DFT results

Q: What does anisotropic Eliashberg theory in r2SCAN give for LiMgTi2TaC2O3 (space group R3m)?
A: The r2SCAN superconducting critical temperature from the anisotropic Eliashberg equations is 0.6 K.

Task: estimate the anisotropic Eliashberg theory in r2SCAN result for Ir9Si5 (space group P-3m1, trigonal).
Answer: r2SCAN superconducting critical temperature from the anisotropic Eliashberg equations 1.9 K

Q: What does anisotropic Eliashberg theory in r2SCAN give for Y2PaRh2 (space group C2/c, monoclinic)?
A: The r2SCAN superconducting critical temperature from the anisotropic Eliashberg equations is 3.7 K.

Q: What does anisotropic Eliashberg theory in r2SCAN give for La6Ir2O (space group P21/c)?
A: The r2SCAN superconducting critical temperature from the anisotropic Eliashberg equations is 1.0 K.